Calculated properties

Mn3Zn2Ga2 (C2/m, monoclinic)
functional: PBEsol
electronic density of states near the Fermi level (within about 0.2 eV): 0.660 states/eV per atom
spin polarization near the Fermi level: -22.09 %
Hill shear modulus: 44.74 GPa
VRH Young's modulus: 118.5 GPa
largest on-site spin moment: 2.806 μ_B
polycrystalline Poisson's ratio ν (Hill average): 0.324

Lu5Ir2 (C2/c, monoclinic), (001) slab, 10.4 Å thin film
functional: HISS
electronic density of states near the Fermi level (within about 0.2 eV): 0.683 states/eV per atom

WCo2Pt (I-4m2, tetragonal)
functional: HSE06
electronic density of states near the Fermi level (within about 0.2 eV): 0.358 states/eV per atom
spin polarization near the Fermi level: 21.29 %
largest on-site spin moment: 2.054 μ_B

Ta8Ag (I4/mmm, tetragonal)
functional: optB86b-vdW
electronic density of states near the Fermi level (within about 0.2 eV): 0.894 states/eV per atom

TaMo2Se6 (Cm)
functional: vdW-DF2
electronic density of states near the Fermi level (within about 0.2 eV): 0.396 states/eV per atom

GdRu2B2 (Fddd, orthorhombic)
functional: PBEsol
electronic density of states near the Fermi level (within about 0.2 eV): 0.386 states/eV per atom
spin polarization near the Fermi level: 7.51 %
largest on-site spin moment: 6.946 μ_B

Zr3Ga3Al (C2/m, monoclinic), (001) slab, 12.6 Å thin film
functional: LDA
electronic density of states near the Fermi level (within about 0.2 eV): 0.574 states/eV per atom

Pt2Pd7 (P-62m, hexagonal), (10-10) slab, 6.6 Å thin film
functional: HISS
electronic density of states near the Fermi level (within about 0.2 eV): 0.947 states/eV per atom

BaZnAlSi2 (I-4m2, tetragonal), (100) slab, 8.9 Å thin film
functional: MS0
electronic density of states near the Fermi level (within about 0.2 eV): 0.225 states/eV per atom

Ca5Pd4Ag (P4/mmm, tetragonal), (110) slab, 9.9 Å thin film
functional: HSE12s
electronic density of states near the Fermi level (within about 0.2 eV): 0.334 states/eV per atom

BaRhPdSb2 (P4/nmm, tetragonal)
functional: r²SCAN
electronic density of states near the Fermi level (within about 0.2 eV): 0.524 states/eV per atom

Heusler MnPd2Sn
functional: r²SCAN
electronic density of states near the Fermi level (within about 0.2 eV): 0.377 states/eV per atom
avg. Fermi velocity vF: 8.399 10⁵ m/s
spin polarization near the Fermi level: -9.76 %
largest on-site spin moment: 4.293 μ_B
measured: ordered moment 4.2 μB (for Mn)